formula & symmetry & lab value & functional & heat of formation [eV per atom] \\
\hline
UH₃CPO₅ & P-1, No. 2 & - & r²SCAN+rVV10 & -1.91 \\
β′-molybdenum trioxide & P2₁/c, No. 14 & MoO3 (molybdite, Pnma): formation enthalpy = -745.2 kJ/mol (298 K) & r²SCAN+U+rVV10 & -1.88 \\
Hf₄SiN₂H & Cmcm, No. 63 & - & DFT-r2SCAN & -1.23 \\
antiperovskite manganese nickel nitride & Pm-3m, No. 221 & - & DFT-r2SCAN & -0.36 \\
VCr₂AlB₄ & Pmmm, No. 47 & - & DFT-r2SCAN & -0.56 \\
Nd₂Ni₂Al & Immm, No. 71 & - & DFT-r2SCAN & -0.42 \\
LaGaTe₂ & Cmcm, No. 63 & - & r²SCANh & -1.30 \\
CaZrSi2O7 & C2 & - & r²SCAN+rVV10 & -3.39 \\